formula	space group	functional	remark	result
Cu9Ta10F60	P-1	r2SCAN+U	the magnetic order is undecided	maximum local magnetic moment 0.44 Bohr magnetons; magnitude of the spin polarization at the Fermi level 100 %; E(lowest non-FM order) − E(FM) 0.0 meV per magnetic atom
MgFe3AlZrO9	P3c1	r2SCAN	-	magnetisation μ₀M with spins free to rotate 0.00 T; net magnetic moment per magnetic atom with unconstrained spin directions 0.00 Bohr magnetons